Simulation summary

When a neutral cadmium vacancy (next to 4 Se) in MgCd5S2Se4 (space group R3) (24-site supercell) is calculated with r2SCAN+D3(BJ)-ATM, the total spin moment per cell is 2 μB and the maximum spin magnetic moment on a single atom is 0.334 μB.